DFT results

With DFT-r2SCAN, we obtain for an O atom (bonded to 1 In and 3 Zn; 2.60 Å from the defect) at an O vacancy holding one H (charge -1; as H on metal; the missing O was bonded to 2 In and 2 Zn; nearest metals Zn at 1.6 Å, Zn at 2.2 Å, In at 2.3 Å, In at 2.6 Å and Zn at 3.1 Å) in glassy InGaZnO4 (remark: not checked against measurements; a learned potential made the glass; it may ionize in a larger cell; metals trap two of the electrons, and in HSE06 such forms are almost never as stable as charge +1; includes a lasting rearrangement of the glass; without the cell's charged background, about 0.2 eV higher per unit of positive charge; with the core hole its sign may differ) an initial-state O 1s binding energy relative to the average for oxygen in the defect-free film of 0.09 eV and an initial-state O 1s core-level binding energy shift relative to the same atom in the defect-free structure of 0.28 eV. Calculations on an O atom (bonded to 2 In and 1 Ga; 2.90 Å from the defect) at interstitial H (charge -1; as H on metal; nearest metals Ga at 1.5 Å, Ga at 2.5 Å, In at 2.6 Å, In at 3.0 Å and In at 3.1 Å) in amorphous In-Ga-Zn-O (In:Ga:Zn = 2:2:1) with DFT-r2SCAN (remark: not checked against measurements; a learned potential made the glass; usually not the lowest form at this charge; includes a lasting rearrangement of the glass; without the cell's charged background, about 0.2 eV higher per unit of positive charge; with the core hole its sign may differ) yield an initial-state O 1s binding energy relative to the average for oxygen in the defect-free film of 0.32 eV and an initial-state O 1s core-level binding energy shift relative to the same atom in the defect-free structure of -0.08 eV.